formula; space group; theory; result
Ti₅Mo₃; #123; vdW-DF3-opt2; density of states within about 0.2 eV of the Fermi level 1.592 states/eV per atom
Si7Ge3Sn4; P1; r²SCAN; "lattice constant a 4.087 Å; lattice constant b 5.749 Å; lattice constant c 14.93 Å"